CsZr9Se12 (P-62m) / r²SCAN / shear modulus: 18 GPa / E: 48 GPa
Tl3InTiGeO10 (Pm) / HSE06 / total magnetic moment per atom: 0.00 Bohr magnetons per atom
Ba3Sr9Bi4Br12 (Pmmm), (120) surface / r²SCAN / γ_surf: 0.28 J/m2
Ba3N (P6_322) / r²SCAN / formation energy from the elements: -0.27 eV atom⁻¹